Computed values

Q: What does HSE06 give for defect chalcopyrite ZnGa2S4?
A: The calculated direct gap Eg^dir is 3.59 eV.

Q: What does r²SCAN+rVV10 give for As2Te2S (R-3m)?
A: The net magnetization is 0.00 μ_B/atom.

Task: estimate the r²SCAN+U result for Mg24Zn4Ni3SnO32 (I4/mmm).
Answer: volume 9.6 A^3/atom

Q: What does r2SCAN give for the (111) facet of Zr4Ir2N (Fd-3m) (remark: on the Zr3N side of (111), O next to Zr, H to N)?
A: The r²SCAN co-adsorption energy of adjacent H2O fragments is -2.18 eV.